DFT results

Sc2Ge2Te5 [P3m1] (P3m1-ordered, unlike-pair fraction 36%) was studied in rev-vdW-DF2, where its density equals 5.624 g/cm³, its mean distance to the nearest neighbour equals 2.858 Å, its lattice constant a equals 4.095 Å and its lattice constant c equals 35.51 Å.